Computed values

At the r2SCAN level, FeB-type HfSi (Pnma) (remark: not checked against measurements) shows an e-ph coupling constant of 0.145, an electron–phonon transport coupling parameter λtr for current along a of 0.145, a transport electron-phonon coupling constant λtr along b of 0.147, a transport electron-phonon coupling strength λtr for current along c of 0.141 and an ω_log of 20.7 meV. According to r2SCAN + spin-orbit coupling, Heusler Pd2ScAl (Fm-3m) (remark: not checked against measurements; the phonons aren't converged; the lattice has imaginary phonons at 295 K in one or more functionals) has an e-ph coupling constant of 0.563, a transport EPC constant λtr of 0.747 and an ω_log of 8.54 meV. At the TASK level, a Si dangling bond (backed by three O) near the interface of SiO2 on the polar faces of 4H-SiC (4.6 Å into the amorphous SiO2 from interface 1, the Si face, (0001), of 4H-SiC against SiO2) (remark: one site in one model; the same calculation in HSE06 missed its lab check) shows an effective correlation energy U for defect charge q = 0 of 1.56 eV. At the transition-state theory on rev-vdW-DF2//r2SCAN+rVV10 level, the reaction RuO4 → RuO3* + O* at a full inhibitor layer of benzotriazole (bound by benzotriazole → C6H4N3* + ½ H2; 4.7 per nm²), less one molecule per cell, on clean (111) facet of Cu (10 Pa gas pressure, 1.48 nm² cell) (remark: not checked against measurements; from a constrained structure, not a true saddle; its electronic state is in doubt; the adsorbed precursor is ionized, so this holds only at about one per cell; the inhibitors move aside, over an unknown barrier; the rate leaves out the wait in a deeper state, so may be far too fast; the top may be a constrained point on the way into the layer; with estimated vibrations) shows a log10(r_net / s⁻¹) per site at 150 °C, competing reactions neglected of 1.8, a log10(r_net / s⁻¹) per site at 250 °C, competing reactions neglected of -0.6 and a log10(r_net / s⁻¹) per site at 350 °C, competing reactions neglected of -2.5. According to r2SCAN+rVV10, Si2H6 adsorbed on Si(100)-(2×1) with one OH and one H per dimer, all OH on the same side of the row (coverage 0.85 per nm², reacted: split into SiH3 (on Si) and SiOH4 (with OH from the surface, unbound), 1 Si-Si bond opened) (remark: not checked against measurements; other products may be lower) has a reactive adsorption energy relative to the gas-phase molecule (negative = exothermic) of -0.88 eV. At the transition-state theory with Eckart tunneling on ωB97M-V//ωB97X-D3(BJ) level, the exchange reaction B(CH3)3(g) + Zn(C2H5)2(g) → B(CH2CH3)(CH3)2(g) + Zn(C2H5)(CH3)(g) (remark: not checked against measurements) shows a log10(k∞/k_coll) at 100 °C of -9.6, a log10(k∞/k_coll) at 200 °C of -8.9, a log10(k∞/k_coll) at 300 °C of -8.5 and a log10(k∞/k_coll) at 400 °C of -8.1. According to harmonic transition-state theory on optB88-vdW//rev-vdW-DF2, the step in which adsorbed Al(C2H5)3Cl and adsorbed TaCl4 react to give adsorbed Al(C2H5)2Cl and adsorbed Ta(C2H5)Cl4 on Al-terminated Al3Ta(110) (remark: the same calculation in rev-vdW-DF2 missed its lab check on barriers; the surface itself rearranges) has a common logarithm of the rate constant of the back reaction in s⁻¹ per site, at 300 °C and unit coverages of 1.8. At the PBE0-D3(BJ) on r2SCAN+rVV10 geometries level, the reaction Si-C + H2O → Si-OH + H-C of one molecule with one Si-C bond in a-SiBCN (8 at.% H, Si28B24N54C8H10 supercell) (scission of one 1.93 Å bond chosen for its low-lying transition state, with 3 N and 1 C around the attacked silicon and 2 B and 2 Si around the leaving carbon, whose other bonds lie 95°, 112° and 129° from it) (remark: barely checked against measurements; the glass is a bond-switching model; other bonds change too; this glass's gap and easiest reactions may be those of defects; probably about 0.2 eV too low, to judge by coupled cluster on molecules; a higher saddle may lie on the way) shows a transition-state energy relative to the gas-phase molecule and pristine glass of -0.40 eV and an activation barrier ΔE‡ referenced to the molecule's most stable precursor state at the bond of 0.26 eV. At the HISS level, F interstitial in amorphous In-Ga-Zn-O (In:Ga:Zn = 4:2:3) (mean over sites, Fermi level at the conduction band minimum, against ½F2) (remark: a learned potential made the glass; not checked against measurements) shows a defect formation energy E^f[X^q] for q = -1 of -3.76 eV. According to rev-vdW-DF2, the reaction CH3CC* → CH3C* + C* on Ru(0001) (remark: not checked against measurements) has an energy of reaction with all species adsorbed separately of -0.33 eV. At the ωB97M-V/C-PCM//B3LYP-D4 level, the aqueous cleavage of the Si-O bond of Si(OPO(OH)2)(OSiH3)2-OSiH3 (a cluster model of SiO2) by HF (microsolvated by 3 extra waters, 1 mol/L etchant, associative route) (remark: this method missed its lab check) shows a G_rel of the reactant complex (RC) at 25 °C, with the infinitely separated reactants set to zero of -5.8 kJ/mol, a G(TS1) − G(separated reactants) for Si–F bond formation with H transfer at 25 °C of 36.7 kJ/mol, a free-energy difference at 25 °C (first intermediate, an adduct, minus separated reactants) of 12.8 kJ/mol, a free energy of the hydrogen-transfer transition state TS2 with respect to the isolated reactants at 25 °C of 26.1 kJ/mol, a free energy of intermediate 2 (an adduct) with respect to the isolated reactants at 25 °C of 22.1 kJ/mol and a ΔG‡ for Si-O bond cleavage via TS3 measured from the separated reactants at 25 °C of 24.2 kJ/mol. According to r2SCAN on r2SCAN+rVV10 geometries, a C atom (in a molecule with no bond to the surface; bonded to 3 H and N; one of 2 alike) of intact adsorbed SiMe3(NMe2) on am-SiO2 with a surface OH concentration of 4.1 per nm² (θ = 0.69 nm⁻²) (remark: one small patch, and a learned potential made the glass; the surface is metastable, as it has a lower form) has a Bader atomic charge q(C) in the electronic ground state of 0.37 e, a Bader charge of C with the core hole (hole charge included) of -0.78 e and a ΔN_Bader of the adsorbate (core-hole state minus ground state, overestimates charge transfer) of 0.06.